| Crystal | System | Functional | Remark | Result |
|---|---|---|---|---|
| vacuum-separated HfO$_2$ (100) slab containing 6 cation planes and constructed from the non-centrosymmetric orthorhombic structure (space group Pca2_1) | Ps ∥ c, clean 1×2 surface supercell, 1 Nb_Hf and 1 N_O per 51 Å² cell, placed in cation layer 2 | PBEsol on r2SCAN+rVV10 geometries | not checked against measurements; the doped film is only metastable | Nb incorporation energy from monoclinic NbON with monoclinic HfO$_2$ formed 0.396 eV per Nb; ΔE$_{vac}$(doped) − ΔE$_{vac}$(undoped) with ΔE$_{vac}$ taken as dopant-side face minus far face -0.16 eV |
| m-ZrO$_2$ (-111) slab in vacuum (P21/c, 6 cation layers) | bare, doped with 1 Nb for Zr and 1 N for O per 44 Å² cell, dopants in the middle layers | one-shot HSE06 on r2SCAN+rVV10 orbitals and geometries | not checked against measurements | Nb incorporation energy from monoclinic NbON with monoclinic ZrO$_2$ formed 0.582 eV per Nb |